First-principles data

Crystal, System, Theory, Remark, Quadrupole coupling C_Q of ²H [MHz], Field-gradient asymmetry η
"InGaZnO4 (amorphous, quench rate = 270 K/ps)", "H atom (neighbours Ga at 1.59 Å (which has 3 O), Zn at 2.13 Å (4 O), In at 2.21 Å (5 O); nearest O at 2.62 and 2.69 Å) at an O vacancy holding one H (charge -1; as H on metal; the missing O was bonded to 2 In, 1 Ga and 1 Zn; nearest metals Ga at 1.8 Å, Zn at 1.9 Å, In at 2.3 Å, In at 3.5 Å and In at 3.6 Å)", HSE06 on r²SCAN geometries, "such values missed their lab check, which had only other elements; a learned potential made the glass; metals trap two of the electrons, and in HSE06 such forms are almost never as stable as charge +1; includes a lasting rearrangement of the glass", 0.070, 0.25